First-principles data

With r2SCAN+rVV10 shifted to the HSE06 gap, we obtain for Cs2NaPCl6 [Fm-3m] a long-wavelength refractive index of 1.94, an ε_inf of 3.77, a real part of the complex refractive index at 589 nm of 2.02, a Vd of 15, an optical absorption edge at 1 μm⁻¹ (direct transitions only) of 3.66 eV and a theoretical E_onset − Eg of 0.21 eV.
Calculations on half-Heusler NbIrSn with r2SCAN meta-GGA yield an average QTAIM charge of Nb of 1.41 e, an average QTAIM charge of Ir of -1.78 e and an average QTAIM charge of Sn of 0.38 e.